We ran PBEsol ΔSCF on r2SCAN+rVV10 geometries on a surface Zr atom (bonded to H and 6 O; 0.9 Å below the adsorbate-free surface's top heavy atom; one of 2 alike) beside intact adsorbed SiH4 on clean (1̄11)-oriented monoclinic ZrO₂ surface (surface concentration Γ = 0.75 nm⁻²) (remark: its lab check passed, but had no case like this; at best metastable, as a reacted form is lower; less sure for a transition metal in a compound) and found that its Zr 3d5/2 core-level shift with respect to the substrate line is -0.18 eV.